First-principles data

Q: What does rev-vdW-DF2 give for Au2GeSb(100) (space group Pmmn) (film thickness 12.5 Å)?
A: The D(E) averaged from about 0.2 eV below to about 0.2 eV above EF is 0.440 states/eV per atom.